compound & space group & theory & G [GPa] & Young's modulus E [GPa] \\
\hline
AgCdGaTe$_{3}$ & Cm, #8 & r2SCAN+rVV10 & 15 & 40 \\
Tl$_{4}$BaSe$_{7}$ & Pmn2$_{1}$, #31 & r2SCAN+rVV10 & 6 & 16 \\